| Formula | Symmetry | Theory | Remark | Magnetic moment [μB/atom] | experiment |
|---|---|---|---|---|---|
| Sc4Bi2O | I4/mmm | r2SCAN+rVV10 | - | 0.00 | - |
| trigonal Ta2ZrC2 | P-3m1 | r2SCAN | - | 0.00 | - |
| NiRhP6 | C2/m | r2SCAN | the magnetic order is undecided | 0.03 | - |
| tetragonal ScDySb | P4/nmm | r2SCAN+rVV10 | 4f moments left out; the magnetic order is undecided | 0.11 | - |
| hexagonal Sn4Zr5 | P63/mcm | r2SCAN+rVV10 | - | 0.00 | - |
| tetragonal ScNd2Si2 | P4/mbm | r2SCAN | 4f moments left out | 0.09 | - |
| tetragonal In2AsTe | P4/mmm | r2SCAN+rVV10 | - | 0.00 | - |
| HfTi3N | C2/m | r2SCAN | - | 0.00 | - |
| tetragonal Zn4Pd | I4/m | r2SCAN | - | 0.00 | - |
| monoclinic Pt7Na16GeH16F64 | C2/m | r2SCAN | - | 0.00 | - |
| rhombohedral InGeTe3 | R-3 | r2SCAN+rVV10 | - | 0.00 | - |
| allabogdanite (diiron phosphide) | Pnma | r2SCAN | - | 1.02 | Fe2P (hexagonal, P-62m): saturation moment per atom = 0.98 μB |
| monoclinic TiSeBr | P21/m | r2SCAN+rVV10 | - | 0.00 | - |
| orthorhombic indium titanate | Pnma | HSEsol | - | 0.00 | - |
| triclinic Zn8Cd7SrTe12Se4 | P1 | HSEsol | - | 0.00 | - |
| orthorhombic Y2Ba3O6 | Cmce | r2SCAN+rVV10 | - | 0.00 | - |
| CoSb16Si15Te48 | R3 | r2SCAN+rVV10 | the magnetic order is undecided | 0.00 | - |
| trigonal Ti4CO | P-3m1 | r2SCAN | - | 0.11 | - |
| LaSnO | P4/nmm | HSE06 | - | 0.00 | - |
| Mn3FeAl4 | I4/mmm | r2SCAN | - | 0.00 | - |
| tetragonal Ga2CuTe4 | I-42m | r2SCAN+rVV10 | - | 0.00 | - |
| tetragonal Al4ZnNi2Hf | I4/mmm | r2SCAN | - | 0.00 | - |
| Li2WF6 | P42/mnm | r2SCAN+U | the magnetic order is undecided | 0.22 | - |
| trigonal Dy3TeSe2 | P-3m1 | r2SCAN+rVV10 | 4f moments left out | 0.00 | - |